Simulation summary

Formula; System; Functional; Remark; Lattice strain along a if the cell were freed [%]; Lattice strain along b if the cell were freed [%]; Lattice strain normal to a and b if the cell were freed [%]; Linear lattice strain per dopant density [Å³]; Calculated change in the band gap from the dopants' lattice strain alone [eV]
β-Ga2O3 (C2/m) with Sn on 1.67% of the Ga sites (6.3×10²⁰ cm⁻³); periodic array of neutral dopants, site beside 6 O, at the undoped r2SCAN lattice, site symmetry m; DFT-r2SCAN; not checked against measurements; 0.317; 0.266; 0.241; 4.33; -0.066
β-Ga2O3 (C2/m) with Al on 8.33% of the Ga sites (3.2×10²¹ cm⁻³); periodic array of neutral dopants, site beside 6 O, at the undoped r2SCAN lattice, site symmetry m; DFT-r2SCAN; "not checked against measurements; another form is close in energy, and other methods may prefer it"; -0.402; -0.445; -0.297; -1.20; 0.090